Formula; Space group; Theory; Remark; Result
CsYbP2O7; P21/c; DFT (r2SCAN); -; "electron density of states mass 12 m_e; effective density of conduction states at 300 K 1e+21 per cm³; distance to the next conduction band of its spin 0.00 eV; distance to the conduction bottom of the other spin 4.57 eV; hole mass 38 m_e; hole density of states mass 12 m_e"
CsRb3Bi2O5; Cm; DFT (r2SCAN); -; "electron mass (at 7° from [101]) 0.83 m_e; electron mass (at 8° from [10−1]) 1.4 m_e; electron mass (along b) 3.9 m_e"
Sc2NiIrIn4; Amm2; DFT (r2SCAN); metallic, and in good metals electrons carry most of the heat; "bulk over shear modulus 3.10; longitudinal sound speed 4.21 km/s; transverse sound speed 2.00 km/s; mean sound speed 2.25 km/s; Debye temperature 248 K; minimum lattice thermal conductivity 0.63 W/(m K)"
La4TiN5; I4; DFT (r2SCAN); -; energy of formation -1.51 eV/atom
Ba4LaPu3O12; Im-3m; DFT (r2SCAN); -; net moment 0.00 μB/atom
Fe4Ni3; I4/mmm; DFT (r2SCAN); elastically unstable; density 8.29 g/cm³
Zr5CoBi3; P63/mcm; DFT (r2SCAN); -; bulk modulus 106 GPa
BaAu2ZnAl; I-4m2; DFT (r2SCAN); -; resistivity times mean free path along worst axis 32.6 ×10⁻¹⁶ Ω m²
TlFe2PdBr8; Cm; hybrid DFT (HSE06); -; calculated least direct gap 1.56 eV
IrZn4; Im-3m; DFT (r2SCAN); -; "reflectance (450 nm) 37 %; reflectance (550 nm) 36 %; reflectance (633 nm) 40 %; reflectance (650 nm) 38 %"
La5In2Sn2; Cmce; DFT (r2SCAN); -; states at the Fermi level 0.90 per eV per atom
Sr2LaTaO6; P21/c; DFT (r2SCAN); -; "mean Bader basin volume (Sr) 16.9 Å³; mean Bader basin volume (La) 18.2 Å³; mean Bader basin volume (Ta) 9.0 Å³; mean Bader basin volume (O) 14.9 Å³"
ZrCo4Ag; F-43m; DFT (r2SCAN); -; "nearest neighbours (Co–Co) 2.41 Å; nearest neighbours (Co–Ag) 2.84 Å; nearest neighbours (Zr–Co) 2.84 Å"
Ra2AgO3; Immm; DFT (r2SCAN); -; "electrons per atom (filled shells, Ag 4d) 9.5; band centre from the Fermi level (filled shells, Ag 4d) -4.69 eV; electrons per atom (filled shells, O 2p) 5.3; band centre from the Fermi level (filled shells, O 2p) -2.57 eV"
Zr6RuBi2; P-62m; DFT (r2SCAN); -; bulk modulus 113 GPa
NiCo3Se8; C2/m; r2SCAN+rVV10; -; "field gradient Vzz (Ni) 1.35 ×10²¹ V/m²; field gradient's asymmetry (Ni) 0.30; quadrupole coupling size (Ni) 5.29 MHz; highest NQR line (Ni) 2.69 MHz"